[r²SCAN+SOC] MgLa2Zn (space group P4/mmm), (110) surface, 5.3 Å film (remark: doubtful: it includes the strain energy of another functional's geometry): surface energy per unit area = 0.83 J/m²
[PBEsol] TaPtNiCu (space group I-4m2), (100) surface, 3.8 Å film: surface energy per unit area = 2.56 J/m²
[r2SCAN] ε1-copper germanide (space group Pmmn, orthorhombic), (100)-oriented surface, 6.2-Å-thick slab: surface energy per unit area = 1.10 J/m²
[PBEsol] NbV₄Mn₅ (space group P4/mmm, tetragonal), (110)-oriented surface, 6.1-Å-thick slab (remark: doubtful): surface energy per unit area = 3.22 J/m²
[r2SCAN] Ca₂Pd₃Sb (space group P6₃/mmc, hexagonal), (10-10)-oriented surface, 14.5-Å-thick slab: surface energy per unit area = 1.04 J/m²
[LDA] Ag₂InSe₂S (space group Cc, monoclinic), (010)-oriented surface, 6.2-Å-thick slab (remark: doubtful: it includes the strain energy of another functional's geometry): surface energy per unit area = 0.58 J/m²
[r2SCAN] La₂YNi (space group Pnma, orthorhombic), (110)-oriented surface, 8.6-Å-thick slab (remark: doubtful: it includes the strain energy of another functional's geometry): surface energy per unit area = 0.89 J/m²
[r2SCAN] IrGe₄ (space group Ccce, orthorhombic), (001)-oriented surface, 11.4-Å-thick slab: surface energy per unit area = 1.13 J/m²
[r2SCAN] PbFCl-type cerium oxychloride (space group P4/nmm, tetragonal), (100)-oriented surface, 4.0-Å-thick slab: surface energy per unit area = 0.41 J/m²
[HSE12s] ScHf5C6 (space group C2/m), (010) surface, 4.9 Å film (remark: doubtful: it includes the strain energy of another functional's geometry): surface energy per unit area = 4.12 J/m²
[HSE06] Sr₂NiCu (space group P6₃/mmc, hexagonal), (10-10)-oriented surface, 10.8-Å-thick slab (remark: doubtful: it includes the strain energy of another functional's geometry): surface energy per unit area = 0.71 J/m²
[PET-OMat-S (machine-learned potential)] LaRhIn (space group P-62m, hexagonal), (10-10)-oriented surface, 6.5-Å-thick slab: surface energy per unit area = 0.87 J/m²
[PET-OMat-S (machine-learned potential)] NbW₃Mo₂ (space group Imma, orthorhombic), (001)-oriented surface, 9.0-Å-thick slab: surface energy per unit area = 2.92 J/m²
[PBEsol] KIrS₂ (space group P-3m1, trigonal), (11-20)-oriented surface, 11.0-Å-thick slab: surface energy per unit area = 0.95 J/m²
[vdW-DF2] CoCuInBi (space group Pmc2₁, orthorhombic), (010)-oriented surface, 5.5-Å-thick slab (remark: doubtful: it includes the strain energy of another functional's geometry): surface energy per unit area = 0.09 J/m²
[PET-OMat-S (machine-learned potential)] BaZnTiSe₄ (space group P4/nbm, tetragonal), (100)-oriented surface, 12.2-Å-thick slab: surface energy per unit area = 0.15 J/m²